Simulation summary

DFT (PBEsol) run on FeNiB (Ima2, orthorhombic) finished: total magnetic moment per atom = 0.70 μ_B/atom
DFT (PBE) run on VMnAlC (P3m1, trigonal), P3m1 site ordering, fraction of unlike pairs = 17% finished: crystal density = 5.181 g/cm3, mean nearest-neighbour distance = 2.158 Å, a = 2.897 Å, unit cell dimension c = 25.55 Å
SevenNet-0 (machine-learned potential) run on LiAlTi2O6 (P4/mmm) finished: mean atomic volume = 11.2 Å3/atom
DFT (PBEsol) run on AgHV2O6 (R3, rhombohedral) finished: a = 4.778 Å, unit cell dimension c = 15.80 Å, crystal density = 4.891 g/cm3, mean nearest-neighbour distance = 1.694 Å
DFT (PBE) run on Li2IrReO6 (R-3) finished: a = 5.143 Å, unit cell dimension c = 13.34 Å, crystal density = 7.958 g/cm3, mean nearest-neighbour distance = 1.933 Å
DFT-LDA run on VSSe (P-6m2, hexagonal) finished: DOS within ~0.2 eV of EF = 0.973 states/eV per atom, highest spin magnetic moment among all atomic sites = 0.000 Bohr magnetons
MACE-MPA-0 (machine-learned potential) run on Al4P3As (I-42m, tetragonal) finished: softest optical mode frequency at q = 0 (negative if unstable) = 130.6 1/cm
DFT (PBE) run on RhAgCd4 (I4/mmm, tetragonal) (remark: without LO-TO splitting) finished: highest optical phonon frequency at Γ = 193 1/cm